Simulation summary

| compound | space group | case | functional | remark | specific surface energy [J m⁻²] | observed |
|---|---|---|---|---|---|---|
| bismuth-I(11-20) surface | - | 6.8 Å thick film | PET-OMat-S (machine-learned potential) | - | 0.52 | Bi (phase not stated): mean surface energy 0.55 J/m² (523 K) |
| BiGaO3(11-20) surface | #161 | 5.5 Å thick film | r2SCAN+rVV10 | doubtful: it includes the strain energy of another functional's geometry | 1.05 | - |
| VMnB8 | P2/m | (110) surface, 7.4 Å film | PBE | doubtful | 2.10 | - |
| Heusler TaRu2Al | Fm-3m | (110) surface, 6.5 Å film | PBEsol | - | 2.94 | - |
| RbAlO2 | Pna21 | (010) surface, 4.0 Å film | PBE+D3(BJ) | - | 1.39 | - |
| HfZrO4 | Pmmn | (010) surface, 5.4 Å film | MACE-MPA-0 (machine-learned potential) | - | 1.58 | - |
| calcium hydride chloride(11-20) surface | #194 | 3.8 Å thick film | PET-MAD-S 1.6 (machine-learned potential) | - | 0.46 | - |
| vacancy-ordered double perovskite cesium hexachlorostannate(110) surface | #225 | 7.3 Å thick film | r2SCAN | - | 0.12 | - |
| IrPtSi2(100) surface | #31 | 3.5 Å thick film | PBE | doubtful: it includes the strain energy of another functional's geometry | 1.49 | - |
| NbWO4 | Cmmm | (100) surface, 7.0 Å film | r2SCAN | doubtful: it includes the strain energy of another functional's geometry | 1.52 | - |
| scandium aluminate(11-20) surface | #161 | 5.1 Å thick film | SevenNet-0 (machine-learned potential) | - | 1.31 | - |
| In2N5Sc3(010) surface | #71 | 6.9 Å thick film | RPBE | doubtful: it includes the strain energy of another functional's geometry | 0.64 | - |